DFT results

With HSE06 on r2SCAN geometries, we obtain for an O atom (of a hydroxyl; neighbours Ga at 1.93 Å (which has 4 O), Zn at 2.06 Å (4 O), Zn at 2.23 Å (5 O); H at 0.995 Å; 0.99 Å from the defect) at an O vacancy holding two H (charge +2; as one H on metal and a hydroxyl; the missing O was bonded to 1 In, 1 Ga and 2 Zn; nearest metals In at 2.0 Å, Zn at 2.2 Å, Zn at 2.4 Å, Ga at 2.6 Å and Zn at 3.5 Å) in amorphous In-Ga-Zn oxide (In:Ga:Zn = 1:1:2) (remark: such values missed their lab check; a learned potential made the glass; includes a lasting rearrangement of the glass) a C_Q (e²qQ/h) of ¹⁷O of -4.80 MHz and an electric field gradient asymmetry parameter of 0.51.